According to r2SCAN with HSE06 band edges, RuO2 on ZnTe(110) (remark: this method failed a lab check: a barrier's change between two contacts on one III–V crystal; this method failed a lab check: a barrier's change between two nitrides or other such compounds on Si or Ge) has an electron barrier of 1.49 eV and a hole barrier of 0.470 eV.
At the r2SCAN+rVV10 with HSE06 band edges level, a GaSe(0001) (P6_3/mmc)/SnO2(100) junction shows a valence offset (film less substrate) of 3.05 eV and a conduction offset (film less substrate) of 1.99 eV.